DFT results

We ran r²SCAN-L on intermetallic Ta₃Pt₄ (space group I4/mmm, No. 139) and found that its ΔH_f is -0.66 eV/atom.
When MgHg3Se2Te2 (space group Cmm2) is calculated with PET-OMat-S (machine-learned potential), the ΔH_f is -0.38 eV/atom.
We ran r²SCAN+rVV10+SOC on ZnPb3S3Se (space group R3m) and found that its ΔH_f is -0.57 eV/atom.
We ran GGA-PBEsol on MgAg2SiS4 (space group Pmn21) and found that its ΔH_f is -0.67 eV/atom.
When Bi₂O₂S (bismuth oxysulphide) (space group P3̄m1, No. 164) is calculated with TM, the ΔH_f is -1.09 eV/atom.
We ran GGA-PBEsol on intermetallic SrPtGa (space group P6₃/mmc, No. 194) and found that its ΔH_f is -0.79 eV/atom.
When Be₂CuInTe₄ (beryllium copper indium telluride) (space group I4̄2m, No. 121) is calculated with HSE (remark: doubtful: it includes the strain energy of another functional's geometry), the ΔH_f is -0.43 eV/atom.
We ran SevenNet-l3i5 (machine-learned potential) on Au3Ag3Sn2 (space group P-6m2) and found that its ΔH_f is -0.04 eV/atom.
When La6N4SeS (space group C2/m) is calculated with HSE, the ΔH_f is -1.69 eV/atom.
We ran MS2 on intermetallic ZrWAg (space group P4/nmm, No. 129) (remark: doubtful: it relaxed to a cell whose proportions differ from the given one's by over 8%) and found that its ΔH_f is -0.01 eV/atom.
When AgZn₂BO₄ (space group I4̄2m, No. 121) is calculated with SevenNet-0 (machine-learned potential), the ΔH_f is -1.48 eV/atom.
We ran vdW-DF3-opt1 on SrMgZnGa2 (space group I-4m2) and found that its ΔH_f is -0.38 eV/atom.
When intermetallic MoPt₃ (space group P4/mmm, No. 123) is calculated with PET-OMAD-S (machine-learned potential), the ΔH_f is -0.26 eV/atom.
When In₂Te₃ (indium sesquitelluride) (space group I4₁md, No. 109) is calculated with GGA-PBEsol, the ΔH_f is -0.23 eV/atom. Experimentally, In2Te3 (F-43m) has a formation enthalpy of -192 kJ/mol.
When TiNH (space group F-43m) is calculated with RPA@r²SCAN, the ΔH_f is -0.80 eV/atom.
We ran PET-MAD-S 1.6 (machine-learned potential) on intermetallic MgTiZnGa (space group Pmmm, No. 47) and found that its ΔH_f is -0.28 eV/atom.
We ran GGA-PBEsol on Zr₄Al₅B₃ (zirconium aluminum boride) (space group P6̄m2, No. 187) and found that its ΔH_f is -0.39 eV/atom.
We ran SevenNet-l3i5 (machine-learned potential) on CdPb₃SeTe₃ (space group R3m, No. 160) and found that its ΔH_f is -0.43 eV/atom.
We ran PET-OMat-S (machine-learned potential) on VGeAs (space group I4mm) and found that its ΔH_f is -0.18 eV/atom.
We ran HSE on WRe₂O₈ (tungsten rhenium oxide) (space group P3̄m1, No. 164) (remark: doubtful: it includes the strain energy of another functional's geometry) and found that its ΔH_f is -1.45 eV/atom.
We ran HSE on Mg₂HgZn₂Te₅ (magnesium mercury zinc telluride) (space group R3m, No. 160) and found that its ΔH_f is -0.71 eV/atom.
We ran BEEF-vdW on intermetallic AuAg₂In (space group I4̄m2, No. 119) and found that its ΔH_f is -0.08 eV/atom.
When YPtP (yttrium platinum phosphide) (space group P6̄m2, No. 187) is calculated with HSE, the ΔH_f is -1.58 eV/atom.
We ran HSE on LaGaOTe₂ (space group Pca2₁, No. 29) and found that its ΔH_f is -1.73 eV/atom.